r²SCAN ΔSCF on HSE06 geometries predicts that a Hf atom (bonded to 6 O at 2.01 to 2.28 Å; 4.3 Å into the amorphous HfO2 from the interface) in a stack of HfO2 on InAs(001) with In termination (remark: atoms' shifts narrowly missed their lab check; one small model of the interface; the frozen core made Hf's shifts 21% too large in test molecules) has a Hf 4f CLS vs. mean BE inside a-HfO2 of 0.15 eV.

HSE06 ΔSCF on r²SCAN geometries gives hydrogen at an interstitial site in HfSiO4 (I4_1/amd) (charge +1, atom: Hf with 8 O at 2.04 to 2.29 Å and 1 H at 2.53 Å, 2.5 Å from the defect) (remark: such values missed their lab check, which had only other elements; the frozen core may make Hf's shifts 10 to 20% too large) a Hf 4f core-level binding energy shift from the defect-free crystal of 0.48 eV.

r²SCAN ΔSCF predicts that a carbon atom occupying an oxygen lattice site in HfZrO4 (Pc) (polar orthorhombic phase, Hf and Zr in alternate (001) planes, charge +2, on the O site with 2 Hf at 2.12 to 2.24 Å and 2 Zr at 2.15 to 2.26 Å, atom: Hf with 6 O at 2.03 to 2.27 Å and 1 C at 2.18 Å, 2.2 Å from the defect) (remark: such values missed their lab check, which had only other elements; the frozen core may make Hf's shifts 10 to 20% too large) has a Hf 4f core-level binding energy shift from the defect-free crystal of -0.51 eV, a Hf 4f initial-state CLS vs. defect-free bulk of -0.32 eV and a ΔEB(Hf 4f) due to final-state effects (vs. the pristine host) of -0.19 eV.

r²SCAN ΔSCF predicts that Al on Hf's site next to F on O's site in monoclinic HfO2 (P21/c) (charge 0, on the O site with 3 Hf at 2.04 to 2.14 Å, atom: Hf with 6 O at 2.03 to 2.22 Å and 1 F at 2.16 Å, 2.2 Å from the defect) (remark: such values missed their lab check, which had only other elements; the frozen core may make Hf's shifts 10 to 20% too large) has a Hf 4f core-level binding energy shift from the defect-free crystal of 0.32 eV, a Hf 4f initial-state CLS vs. defect-free bulk of 0.29 eV and a ΔEB(Hf 4f) due to final-state effects (vs. the pristine host) of 0.03 eV.

PBEsol ΔSCF on r²SCAN geometries predicts that a Hf atom (bonded to 7 O at 2.06 to 2.34 Å and 1 N at 2.75 Å; bonded to the added N; 3.4 Å into the amorphous HfO2 from the electrode's outer plane) at N on O's site (2.1 Å into the amorphous HfO2 from the electrode's outer plane) in a stack of metal-insulator-metal stack (amorphous HfO2, TiN(001) electrodes, O excess of 5.2 atoms/nm²) (remark: atoms' shifts narrowly missed their lab check; one small model of the interface; the stack has a lower, rebuilt form; the frozen core made Hf's shifts 21% too large in test molecules) has a Hf 4f CLS vs. the same atom with the defect absent of -0.06 eV, an initial-state term of ΔEB(Hf 4f) relative to the same atom in the defect-free model of -0.07 eV and a screening part of the defect-induced Hf 4f core-level shift (same atom, with vs. without the defect) of 0.01 eV.

PBEsol ΔSCF on HSE06 geometries gives a Hf atom (bonded to 6 O at 1.93 to 2.23 Å; 5.9 Å into the amorphous HfO2 from the interface) in a stack of amorphous HfO2 on amorphous Al2O3 (remark: atoms' shifts narrowly missed their lab check; one small model of the interface; the frozen core made Hf's shifts 21% too large in test molecules) a Hf 4f CLS vs. mean BE inside a-HfO2 of -0.29 eV, an initial-state Hf 4f core-level shift with respect to the average line position inside the a-HfO2 of -0.36 eV and a final-state part of the Hf 4f CLS (vs. a-HfO2 interior mean) of 0.07 eV.

PBEsol ΔSCF on HSE06 geometries gives a Hf atom (bonded to 6 O at 2.00 to 2.13 Å; 3.8 Å into the amorphous Hf0.5Zr0.5O2 from the SiO2/Hf0.5Zr0.5O2 interface nearest the channel's lower face) in a stack of film of Hf0.5Zr0.5O2 on SiO2-covered Si(001) (remark: atoms' shifts narrowly missed their lab check; one small model of the interface; a final state kept from drawing electrons into an empty level; the frozen core made Hf's shifts 21% too large in test molecules) a Hf 4f CLS vs. mean BE inside a-Hf0.5Zr0.5O2 of -0.31 eV, an initial-state Hf 4f core-level shift with respect to the average line position inside the a-Hf0.5Zr0.5O2 of -0.36 eV and a final-state part of the Hf 4f CLS (vs. a-Hf0.5Zr0.5O2 interior mean) of 0.05 eV.

PBEsol ΔSCF on HSE06 geometries gives a Hf atom (bonded to 6 O at 2.10 to 2.34 Å and 1 Si at 2.83 Å; 1.9 Å from the defect's centre; 1.3 Å into the orthorhombic Hf0.5Zr0.5O2 from the interface) at an O vacancy (charge -1; spin moment 1 μB; 0.3 Å into the orthorhombic Hf0.5Zr0.5O2 from the interface) in a stack of orthorhombic Hf0.5Zr0.5O2(100) on amorphous SiO2 (remark: atoms' shifts narrowly missed their lab check; one small model of the interface; the alloy is an ordered stand-in; the mean of any spin-split line; the frozen core made Hf's shifts 21% too large in test molecules) a core-level Hf 4f binding-energy shift (relative to the mean line inside the orthorhombic Hf0.5Zr0.5O2 without the defect) of -0.90 eV.

PBEsol ΔSCF on HSE06 geometries gives a Hf atom (bonded to 4 O at 2.03 to 2.25 Å and 1 N at 2.21 Å; 1.1 Å into the amorphous HfO2 from the interface at the N face (000-1) of GaN) in a stack of HfO2-covered GaN(0001) (remark: atoms' shifts narrowly missed their lab check; one small model of the interface; the frozen core made Hf's shifts 21% too large in test molecules) a Hf 4f CLS vs. mean BE inside a-HfO2 of 0.38 eV, an initial-state Hf 4f core-level shift with respect to the average line position inside the a-HfO2 of 0.53 eV and a final-state part of the Hf 4f CLS (vs. a-HfO2 interior mean) of -0.15 eV.

LAK ΔSCF on r²SCAN geometries gives a Hf atom (bonded to 6 O at 2.01 to 2.30 Å and 1 N at 2.26 Å; bonded to the added N; 2.7 Å into the monoclinic HfO2(010) from the electrode's outer plane) at interstitial N (1.7 Å into the monoclinic HfO2(010) from the electrode's outer plane) in a stack of W(110)/m-HfO2(010)/W(110) (+5.6 O/nm²) (remark: atoms' shifts narrowly missed their lab check; one small model of the interface; atoms move off their sites; a final state screened by an electron from the metal, up to 1 eV under the poorly screened one; the shift's zero is unsure by a few tenths of an eV; the frozen core made Hf's shifts 21% too large in test molecules) a Hf 4f CLS vs. the average BE 3–5.5 Å from the metal in defect-free m-HfO2(010) of -0.84 eV.

r²SCAN ΔSCF on HSE06+D3(BJ) geometries gives a Hf atom (bonded to 6 O at 2.05 to 2.23 Å; 2.4 Å from the defect's centre; 5.5 Å into the amorphous HfO2 from the interface) at an O vacancy (charge +2; 6.1 Å into the amorphous HfO2 from the interface) in a stack of single-layer MoS2 with an amorphous HfO2 overlayer (remark: atoms' shifts narrowly missed their lab check; one small model of the interface; includes a wider rearrangement of the stack; the frozen core made Hf's shifts 21% too large in test molecules) a ΔEB(Hf 4f) referenced to the average line position inside the a-HfO2 layer without the defect of 0.92 eV.

PBEsol ΔSCF on HSE06 geometries predicts that a Hf atom (bonded to 5 O at 1.95 to 2.15 Å and 1 F at 2.17 Å; bonded to the added F; 1.5 Å into the amorphous HfO2 from the interface) at an O vacancy with added F (charge +1; 0.6 Å into the amorphous In3GaZn2O8 from the interface) in a stack of amorphous HfO2 on amorphous In3GaZn2O8 (remark: atoms' shifts narrowly missed their lab check; one small model of the interface; includes a wider rearrangement of the stack; the frozen core made Hf's shifts 21% too large in test molecules) has a Hf 4f CLS vs. the same atom with the defect absent of 0.37 eV, an initial-state term of ΔEB(Hf 4f) relative to the same atom in the defect-free model of 0.33 eV and a screening part of the defect-induced Hf 4f core-level shift (same atom, with vs. without the defect) of 0.04 eV.

r²SCAN ΔSCF on HSE06 geometries gives a Hf atom (bonded to 7 O at 2.08 to 2.33 Å; 5.7 Å into the amorphous HfO2 from the interface) in a stack of amorphous InGaZnO4 with an amorphous HfO2 overlayer (remark: atoms' shifts narrowly missed their lab check; one small model of the interface; the frozen core made Hf's shifts 21% too large in test molecules) a Hf 4f CLS vs. mean BE inside a-HfO2 of 0.18 eV.

HSE06 ΔSCF predicts that a Hf atom (bonded to 5 O at 2.01 to 2.11 Å; 3.6 Å into the amorphous HfO2 from the interface) in a stack of HfO2 layer on the (001) surface of silicon (remark: atoms' shifts narrowly missed their lab check; one small model of the interface; the frozen core made Hf's shifts 21% too large in test molecules) has a Hf 4f CLS vs. mean BE inside a-HfO2 of 0.40 eV.

PBEsol ΔSCF on HSE06+D3(BJ) geometries gives a Hf atom (bonded to 8 O at 2.06 to 2.31 Å; 5.6 Å into the amorphous HfO2 from the interface) in a stack of amorphous HfO2 on monolayer WSe2 (remark: atoms' shifts narrowly missed their lab check; one small model of the interface; the frozen core made Hf's shifts 21% too large in test molecules) a Hf 4f CLS vs. mean BE inside a-HfO2 of 0.38 eV, an initial-state Hf 4f core-level shift with respect to the average line position inside the a-HfO2 of 0.45 eV and a final-state part of the Hf 4f CLS (vs. a-HfO2 interior mean) of -0.07 eV.